First-principles data

Within PBE, Al3 As4 Ga1 [Pm] is found to have a lattice parameter a of 7.024 Å, a lattice constant b of 4.059 Å and a unit-cell parameter c of 13.45 Å.